amorphous InGaZnO4 of low density (5.53 g/cm³), In atom (bonded to 5 O; 2.84 Å from the defect) at interstitial H (charge +1; as a hydroxyl; nearest metals Ga at 2.3 Å, In at 2.8 Å, In at 2.9 Å, In at 3.2 Å and In at 3.3 Å) | LAK on r²SCAN geometries (remark: such values missed their lab check, which had only other elements; a learned potential made the glass; the sign means little, as η is near 1) | ¹¹⁵In nuclear quadrupole coupling constant (C_Q) 109 MHz